DFT results

the reaction SiH* → H* + Si* on Co/Si-terminated CoSi2(110) by rev-vdW-DF2 => length of the breaking Si-H bond in the transition state 2.20 angstrom, modulus of the imaginary harmonic frequency of the transition structure on a rigid slab 444 cm-1, net charge on the adsorbate at the saddle point (Bader partitioning) 0.19 e, zero-point energy correction to the forward activation energy -0.06 eV
the reaction SiH3CH3* → SiH2CH3* + H* on Si-terminated Mo3Si(110) precovered with 8.9 Si per nm², 1.35 nm² cell by rev-vdW-DF2 (remark: the barrier may be too low, as DFT didn't follow the whole path) => length of the breaking Si-H bond in the transition state 2.22 angstrom, modulus of the imaginary harmonic frequency of the transition structure on a rigid slab 345 cm-1, net charge on the adsorbate at the saddle point (Bader partitioning) -0.32 e, zero-point energy correction to the forward activation energy -0.10 eV
Si3H8(ads) → SiH3SiHSiH3(ads) + H(ads) on Si-terminated NiSi2(111), PF3-precovered at 1.7 nm⁻², A = 1.15 nm² by rev-vdW-DF2 => length of the breaking Si-H bond in the transition state 1.69 angstrom, modulus of the imaginary harmonic frequency of the transition structure on a rigid slab 316 cm-1, net charge on the adsorbate at the saddle point (Bader partitioning) -0.16 e, zero-point energy correction to the forward activation energy -0.07 eV